First-principles data

r2SCAN with semicore states gives an In atom (bonded to 6 O at 2.07 to 2.51 Å) in amorphous InGaZnO<sub>4</sub> cooled from the melt at 3 K/ps (undefected host, quenched structure no. 2) (remark: such values missed their lab check, which had only other elements; a learned potential made the glass) an indium-115 quadrupolar coupling C_Q of -292 MHz.

HSE06 on r2SCAN geometries predicts that an In atom (with a share of the trapped electrons; neighbours O at 2.14, 2.18 and 2.28 Å; nearest metal Zn at 2.88 Å; 1.65 Å from the defect) at an O vacancy (charge 0; the missing O was bonded to 1 In and 3 Zn; nearest metals In at 1.7 Å, Zn at 2.0 Å, Zn at 2.3 Å, Zn at 2.5 Å and Zn at 3.4 Å) in amorphous InGaZnO_x (In/Ga/Zn molar ratio 3/1/2) (remark: such values missed their lab check, which had only other elements; a learned potential made the glass; it may ionize in a larger cell) has an indium-115 quadrupolar coupling C_Q of 314 MHz and a η (EFG) of 0.64.

LAK on r2SCAN geometries gives an In atom (bonded to 5 O; 3.65 Å from the defect) at interstitial H (charge +1; as a hydroxyl; nearest metals In at 2.6 Å, In at 2.6 Å, Ga at 2.7 Å, In at 3.1 Å and Zn at 3.2 Å) in amorphous InGaZnO_x (In/Ga/Zn molar ratio 10/1/1) (remark: such values missed their lab check, which had only other elements; a learned potential made the glass) an indium-115 quadrupolar coupling C_Q of -128 MHz.

r2SCAN with semicore states gives an In atom (bonded to 5 O at 2.05 to 2.22 Å) in In<sub>2</sub>O<sub>3</sub> (amorphous) (undefected host, quenched structure no. 2) (remark: such values missed their lab check, which had only other elements; a learned potential made the glass) an indium-115 quadrupolar coupling C_Q of 372 MHz.

HSE06 on r2SCAN geometries predicts that an In atom (bonded to 6 O; 3.82 Å from the defect) at an O vacancy (charge +2; the missing O was bonded to 1 In and 2 Ga; nearest metals Ga at 2.0 Å, Ga at 2.1 Å, In at 2.2 Å, Ga at 3.2 Å and In at 3.2 Å) in amorphous indium gallium oxide with an atomic In:Ga ratio of 3:1 (remark: such values missed their lab check, which had only other elements; a learned potential made the glass) has an indium-115 quadrupolar coupling C_Q of 235 MHz.

LAK on r2SCAN geometries predicts that an In atom (bonded to 5 O; 3.06 Å from the defect) at interstitial H (charge -1; as H on metal; nearest metals In at 1.8 Å, Ga at 1.8 Å, Zn at 2.8 Å, Ga at 3.0 Å and In at 3.1 Å) in amorphous InGaZnO_x (In/Ga/Zn molar ratio 2/3/1) (remark: such values missed their lab check, which had only other elements; a learned potential made the glass; usually not the lowest form at this charge; the sign means little, as η is near 1) has an indium-115 quadrupolar coupling C_Q of 135 MHz.

r2SCAN predicts that an In atom (with a share of the trapped electrons; neighbours O at 2.15, 2.18, 2.18 and 2.23 Å; nearest metal Ga at 2.99 Å; 2.12 Å from the defect) at an O vacancy (charge 0; the missing O was bonded to 2 In, 1 Ga and 1 Zn; nearest metals Ga at 1.8 Å, In at 2.1 Å, In at 2.1 Å, Zn at 2.5 Å and Ga at 3.5 Å) in amorphous In-Ga-Zn oxide (In:Ga:Zn = 5:1:3) (remark: such values missed their lab check, which had only other elements; a learned potential made the glass) has an indium-115 quadrupolar coupling C_Q of 231 MHz and a η (EFG) of 0.34.

r2SCAN gives an In atom (bonded to 4 O and 1 H; to 5 O without the defect; 1.94 Å from the defect) at an O vacancy holding one H (charge +1; as H on metal; the missing O was bonded to 2 In and 2 Zn; nearest metals Zn at 2.0 Å, In at 2.1 Å, In at 2.4 Å, Zn at 2.6 Å and Zn at 3.1 Å) in amorphous InGaZnO_x (In/Ga/Zn molar ratio 3/1/1) (remark: such values missed their lab check, which had only other elements; a learned potential made the glass) an indium-115 quadrupolar coupling C_Q of -277 MHz and a η (EFG) of 0.49.

HSE06 on r2SCAN geometries gives an In atom (bonded to 5 O at 2.05 to 2.26 Å) in amorphous indium zinc oxide with an atomic In:Zn ratio of 5:1 (undefected host, quenched structure no. 2) (remark: such values missed their lab check, which had only other elements; a learned potential made the glass) an indium-115 quadrupolar coupling C_Q of -169 MHz.

r2SCAN predicts that an In atom (bonded to 5 O; to 6 O without the defect; 2.50 Å from the defect) at an O vacancy (charge 0; the missing O was bonded to 3 In and 1 Ga; nearest metals Ga at 1.8 Å, In at 2.0 Å, In at 2.4 Å, In at 2.5 Å and Ga at 3.5 Å) in amorphous In-Ga-Zn oxide (In:Ga:Zn = 2:1:2) (remark: such values missed their lab check, which had only other elements; a learned potential made the glass) has an indium-115 quadrupolar coupling C_Q of -185 MHz and a η (EFG) of 0.82.

LAK on r2SCAN geometries predicts that an In atom (bonded to 4 O; 3.69 Å from the defect) at interstitial H (charge -1; as H on metal; nearest metals In at 1.9 Å, In at 1.9 Å, Zn at 3.0 Å, Ga at 3.3 Å and In at 3.4 Å) in amorphous InGaZnO_x (In/Ga/Zn molar ratio 2/2/1) (remark: such values missed their lab check, which had only other elements; a learned potential made the glass; usually not the lowest form at this charge) has an indium-115 quadrupolar coupling C_Q of -284 MHz.

r2SCAN with semicore states predicts that an In atom (bonded to 6 O at 2.06 to 2.42 Å) in amorphous InGaZnO_x (In/Ga/Zn molar ratio 4/1/1) (undefected host, quenched structure no. 4) (remark: such values missed their lab check, which had only other elements; a learned potential made the glass) has an indium-115 quadrupolar coupling C_Q of -339 MHz.